DFT results

DFT-PBE gives Zr2Ge2TeO [P4mm] (at 10 GPa) a lattice constant a of 3.449 Å, a lattice constant c of 8.787 Å, a density of 7.486 g/cm³, a mean distance to the nearest neighbour of 2.575 Å, a shortest distance from Zr to its first shell of neighbours of 2.478 Å and a longest distance from Zr to its first shell of neighbours of 2.842 Å.
DFT-PBEsol gives Pb₆SeTe₅ [#10] a lattice constant a of 7.820 Å, a lattice constant b of 4.517 Å, a lattice constant c of 11.06 Å, a density of 8.331 g/cm³, a mean distance to the nearest neighbour of 3.161 Å and a β of the conventional cell of 90.01 °.
DFT-PBEsol predicts that NbMoN₂ [#187] (biaxially strained by +1% in the (0001) plane) has a lattice constant a of 2.961 Å, a lattice constant c of 5.412 Å, a density of 8.762 g/cm³, a mean distance to the nearest neighbour of 2.173 Å, a shortest distance from Mo to its first shell of neighbours of 2.166 Å and a longest distance from Mo to its first shell of neighbours of 2.166 Å.
DFT-PBEsol gives ordered Ga₀.₇₅Al₀.₂₅As [#115] (biaxially strained by +2% in the (001) plane) a lattice constant a of 4.106 Å, a lattice constant c of 11.14 Å, a density of 4.738 g/cm³, a mean distance to the nearest neighbour of 2.479 Å, a shortest distance from Ga to its first shell of neighbours of 2.481 Å and a longest distance from Ga to its first shell of neighbours of 2.485 Å.
DFT-PBEsol gives Mo3CrN4 [P-3m1] (-0.8% uniaxial strain along [1-100]) a lattice constant a of 2.783 Å, a lattice constant c of 11.02 Å, a density of 8.850 g/cm³, a mean distance to the nearest neighbour of 2.102 Å, a shortest distance from N to its first shell of neighbours of 2.023 Å and a longest distance from N to its first shell of neighbours of 2.154 Å.
In experiments on unstrained LiGaS2 (Pna21), the density is 2.94 g/cm³ (calculated X-ray density). DFT-PBEsol predicts that LiGaS₂ [#164] (biaxially strained by -1.5% in the (0001) plane) has a lattice constant a of 3.462 Å, a lattice constant c of 6.058 Å, a density of 3.717 g/cm³, a mean distance to the nearest neighbour of 2.474 Å, a shortest distance from S to its first shell of neighbours of 2.437 Å and a longest distance from S to its first shell of neighbours of 2.582 Å.
DFT-PBE predicts that CuAu-type In₀.₅Ga₀.₅P has a lattice constant a of 4.042 Å, a lattice constant c of 5.765 Å, a density of 4.346 g/cm³ and a mean distance to the nearest neighbour of 2.449 Å.
Experimentally, unstrained Mo2N (cubic, Fm-3m) has a density of 9.46 g/cm³ (298 K). DFT-PBE predicts that Mo2N [R-3m] (-0.75% biaxial strain in the (0001) plane) has a lattice constant a of 2.879 Å, a lattice constant c of 15.04 Å, a density of 9.501 g/cm³, a mean distance to the nearest neighbour of 2.146 Å, a shortest distance from N to its first shell of neighbours of 2.146 Å and a longest distance from N to its first shell of neighbours of 2.146 Å.